hybrid DFT (HSE06) run on cubic ordered In0.25Al0.75As [P-43m, No. 215], bismuth replacing arsenic (Bi(As)), alloy with an ordered atomic arrangement finished: distance from the Bi atom to its nearest neighbour, Al (charge 0) = 2.65 Å, displacement of the Bi atom from the lattice site (charge 0) = 0.02 Å